Simulation summary

compound, functional, remark, dissociation energy D_0 [eV]
the gas-phase dissociation InMe⁻ → In⁻ + CH3, ωB97M-V//ωB97X-D3(BJ), not checked against measurements; an atom's spin-orbit lowering may be too small; more diffuse functions might bind the anion more, 2.08